Crystal & Space group & Method & K0 [GPa] \\
\hline
CaZnSi & P63/mmc & r²SCAN & 60 \\
Ba7Ge4Te5 & Pm, no. 6 & r²SCAN & 23 \\
Ni2Ge & P21/m & GGA-PBEsol & 175 \\
ScFeSr2O5 & P21/c, no. 14 & r2SCAN+U & 81 \\
SnPtLi2 & F-43m, no. 216 & r2SCAN+rVV10 & 92 \\
Rb2MgZn2Si2H12 & R-3m & r²SCAN & 10 \\
AlCo2Fe5 & Pmma, no. 51 & r²SCAN & 174 \\
NaTl3Ag2Mg2Hg2S10 & C222 & r²SCAN & 52 \\
GaTaHfB3 & Cmcm, no. 63 & r²SCAN & 221 \\
VFeLiO4 & Imma, no. 74 & r2SCAN+U & 126 \\
VCuO3 & R3c, no. 161 & r2SCAN+U & 139 \\
SnRuBa & P4/nmm, no. 129 & r2SCAN+rVV10 & 43 \\
BeGe20Si10N40 & Pm & r²SCAN & 209 \\
CaCeSc4Nb6O24 & P-1 & r²SCAN & 148 \\
Sr4AgO4(O2) & C2/c & r²SCAN & 80 \\
Ti24N31 & Cmmm, no. 65 & r²SCAN & 168 \\